DFT results

According to PBEsol ΔSCF on r2SCAN+rVV10 geometries, a surface Co atom (bonded to 2 H and 9 Co; 0.1 Å above the adsorbate-free surface's top heavy atom) beside reacted H2Se (split into Se (on Co) and 2 × H (on Co)) on bare Co(0001) (coverage 1.19 per nm²) (remark: its lab check passed, but had no case like this; other products may be lower; about the mean of a spin-split line) has a Co 2p3/2 chemical shift referenced to the substrate's own Co 2p3/2 line of -0.18 eV.